Computed values

At the r2SCAN on r2SCAN+rVV10 geometries level, a surface Ir atom (bonded to 9 Ir, and to Co of the adsorbate; level with the adsorbate-free surface's top heavy atom) beside intact adsorbed CoCp(CO)2 on uncovered (111) face of iridium (0.98 nm⁻² coverage) (remark: partly dissociated, with a bond stretched by over 18%; at best metastable, as a reacted form is lower) shows a Bader charge of Ir (ground state) of -0.06 e and a Bader charge of Ir (with the core hole, counting its charge) of -0.21 e.